First-principles data

lead dioxide (P4$_{2}$/mnm), same cell size and shape as CrO$_{2}$ by rSCAN -> calculated smallest direct gap 3.035 eV
ordered W$_{0.5}$Mo$_{0.5}$S$_{2}$ (P-6m2), uniaxial strain ε = +1.5% along [0001] by GFN1-xTB (tight binding) (remark: doubtful: it relaxed to a cell whose proportions differ from the given one's by over 8%) -> energy relative to the unstrained cell 0.924 meV/atom, uniaxial stress, positive in tension 1.085 GPa
CaPbPt3O8 (R3m) by MACE-MPA-0 (machine-learned potential) -> elastic constant C44 18.25 GPa, Poisson's ratio (Hill average) 0.376, longitudinal speed of sound in a polycrystal 4.117 km/s, transverse speed of sound in a polycrystal 1.836 km/s, elastic Debye temperature 254.1 K
Sc$_{4}$PO$_{4}$Cl (C2/m) by DFT (PBE) (remark: doubtful) -> mean electron effective mass 0.95 electron masses